DFT results

[HSE] quartz (silicon(IV) oxide) [P3221], (01-11) surface, O termination above Si, from the bulk band edges: EA = 1.44 eV [experiment: SiO2 (amorphous): electron affinity 0.9 eV (298 K)]
[r²SCAN] Ca5As4P4 [C2/m], (110) surface, ending in P over As: surface energy σ = 0.91 J/m2
[r²SCAN] Ca2Ga0.214Al1.786O5 [Ima2], substitutionally disordered alloy: ΔH_mix = 1.2 meV per atom, interaction parameter Ω = 0.059 eV per shared site, crystal density = 3.62 g cm⁻³, excess volume relative to Vegard's law = 0.1 %
[r²SCAN] Pu2C3-type diyttrium tricarbide, dilute As impurity (remark: it replaces C): enthalpy of solution at saturation = 3.27 eV, ΔV = 12.2 Å³ per solute atom, E_bind of the solute with its most strongly bound neighboring vacancy = 3.61 eV
[r²SCAN] WTi2O6 [P-31m]: volume per atom = 10.5 A^3/atom
[r2SCAN with HSE06 band edges] Cu3POSe3 [Cm], N_O center, in the growth that favours it most: formation energy (charge 0, Fermi level at VBM) = 1.39 eV, formation energy (charge -1, Fermi level at VBM) = 1.45 eV
[r2SCAN+rVV10 with HSE06 band edges] Sc2GeSe4 [Fd-3m], Ga_Ge center, in the growth that favours it most: defect formation energy with E_F halfway between the VBM and CBM = 0.25 eV
[HSE] V3Ba5O12F apatite (10-10), Ba termination above O, from the bulk band edges: IP = 6.80 eV